Simulation summary

Calculations on amorphous Ga72Mg18Sn10 oxide with r²SCAN with HSE06's shift (remark: a learned potential made the glass) yield a RI at 633 nm of 1.881. With r²SCAN with HSE06's shift, we obtain for amorphous In52Zn25Zr13Sn10 oxide (remark: a learned potential made the glass) a RI at 633 nm of 2.109. Calculations on amorphous Si77La23 oxide with r²SCAN with HSE06's shift (remark: a learned potential made the glass) yield a RI at 633 nm of 1.627. With r²SCAN with HSE06's shift, we obtain for Si-N-H-C glass (22 at.% N, 8 at.% H and 7 at.% C, balance Si, 2.537 g/cm3) (remark: a learned potential made the glass; this method failed a lab check: refractive index) a RI at 633 nm of 3.270. With r²SCAN with HSE06's shift, we obtain for In0.59Zn0.41O1.3 glass (remark: a learned potential made the glass) a RI at 633 nm of 2.173. With r²SCAN with HSE06's shift, we obtain for Sn0.54Ga0.22In0.15Zn0.09O1.725 glass (remark: a learned potential made the glass) a RI at 633 nm of 2.058. Calculations on amorphous In44Hf30Zn26 oxide with r²SCAN with HSE06's shift (remark: a learned potential made the glass) yield a RI at 633 nm of 2.084. With r²SCAN with HSE06's shift, we obtain for boron-hydrogen glass (70 at.% B and 30 at.% H, 2.133 g/cm3) (remark: a learned potential made the glass; this method failed a lab check: refractive index) a RI at 633 nm of 2.783. Calculations on In0.52Zn0.25Zr0.13Ge0.1O1.49 glass with r²SCAN with HSE06's shift (remark: a learned potential made the glass) yield a RI at 633 nm of 2.071. With r²SCAN with HSE06's shift, we obtain for In0.52Sn0.3Zn0.11Si0.07O1.63 glass (remark: a learned potential made the glass) a RI at 633 nm of 2.058. With r²SCAN with HSE06's shift, we obtain for C-H-Si-B glass (26 at.% H, 10 at.% Si and 8 at.% B, balance C, 2.623 g/cm3) (remark: a learned potential made the glass; this method failed a lab check: refractive index) a RI at 633 nm of 2.474. With r²SCAN with HSE06's shift, we obtain for In0.58Sn0.26Ga0.16O1.63 glass (remark: a learned potential made the glass) a RI at 633 nm of 2.101. Calculations on In0.55Zn0.24Sn0.21O1.48 glass with r²SCAN with HSE06's shift (remark: a learned potential made the glass) yield a RI at 633 nm of 2.131. With r²SCAN with HSE06's shift, we obtain for amorphous Zn76In14Al10 oxide (remark: a learned potential made the glass) a RI at 633 nm of 2.037. Calculations on Zn0.75In0.09W0.09Sn0.07O1.295 glass with r²SCAN with HSE06's shift (remark: a learned potential made the glass) yield a RI at 633 nm of 2.078. Calculations on a-SiO₂–P₂O₅–B₂O₃–La₂O₃ (85.7 mol% SiO₂, 5.7 mol% P₂O₅, 5.1 mol% B₂O₃, 3.4 mol% La₂O₃) with r²SCAN with HSE06's shift (remark: a learned potential made the glass) yield a RI at 633 nm of 1.499.